[optB88-vdW] trigonal Hf3Co2Cu3 (space group P31m, trigonal): electronic DOS in a window of about ±0.4 eV centered on the Fermi energy = 0.740 states/eV per atom
[r2SCAN] CrCo8 (space group I4/mmm), Mn substituting for Co (next to 11 Co and 1 Cr), 1 in 24 (remark: doubtful: the cells may be in different spin or electronic states, so their differences needn't come from the stated change): electronic DOS in a window of about ±0.4 eV centered on the Fermi energy = 0.860 states/eV per atom, near-EF spin polarization = -68.20 %, cell spin magnetic moment = 33.56 Bohr magnetons, highest spin magnetic moment among all atomic sites = 3.283 Bohr magnetons
[r2SCAN+SOC] orthorhombic Ca2CuGa3Al4 (space group C222, orthorhombic): electronic DOS in a window of about ±0.4 eV centered on the Fermi energy = 0.249 states/eV per atom
[r2SCAN] tetragonal SrCa2Zn2 (space group P4/mbm, tetragonal): electronic DOS in a window of about ±0.4 eV centered on the Fermi energy = 0.728 states/eV per atom